* Tl2ReBr2Cl4 (I4/mmm, No. 139): r2SCAN+rVV10 average spin moment ms per Re site including the moments it induces 3 μB
* TlFe(CO3)2 (R-3, No. 148): r2SCAN+U average spin moment ms per Fe site including the moments it induces 5 μB
* C3H8CoN2O6 (P2_12_12_1, No. 19): r2SCAN+U+rVV10 average spin moment ms per Co site including the moments it induces 3 μB
* FeP2O7 (P-1, No. 2): r2SCAN+U (remark: Some of its fitted couplings may be false, so none of these values can be relied on) average spin moment ms per Fe site including the moments it induces 4 μB
* chromium tungsten oxide (CrWO4) (P2_1/c, No. 14): r2SCAN+U average spin moment ms per Cr site including the moments it induces 3 μB, average spin moment ms per W site including the moments it induces 1 μB
* BiCuO(AsO4) (P-1, No. 2): r2SCAN+U average spin moment ms per Cu site including the moments it induces 1 μB
* Gd2P3N7 (P-42_1m, No. 113): r2SCAN average spin moment ms per Gd site including the moments it induces 7 μB
* AgGeF6 (P-1, No. 2): r2SCAN average spin moment ms per Ag site including the moments it induces 1 μB
* Na3LiZnRuO6 (C2): r2SCAN average spin moment ms per Ru site including the moments it induces 2 μB
* europium rhodium boride (Eu2Rh5B4) (Fmmm, No. 69): r2SCAN+U average spin moment ms per Eu site including the moments it induces 6.9 μB
* manganese tin sulfide (Mn2SnS6) (C2/m, No. 12): r2SCAN+rVV10 average spin moment ms per Mn site including the moments it induces 3 μB
* cesium cadmium ruthenium chloride (CsCdRuCl6) (C2, No. 5): r2SCAN+rVV10 average spin moment ms per Ru site including the moments it induces 1 μB
* strontium silver oxide (Sr5AgO6) (C2/m, No. 12): r2SCAN average spin moment ms per Ag site including the moments it induces 1 μB
* manganese indium iodide (Mn3InI8) (R-3m, No. 166): r2SCAN average spin moment ms per Mn site including the moments it induces 4.84 μB
* europium magnesium germanide (EuMg3Ge3) (Cmcm, No. 63): r2SCAN+U average spin moment ms per Eu site including the moments it induces 7.05 μB
* Sr-Co-Sn compound Sr3Co4Sn4 (I-43m, No. 217): r2SCAN average spin moment ms per Co site including the moments it induces 1.52 μB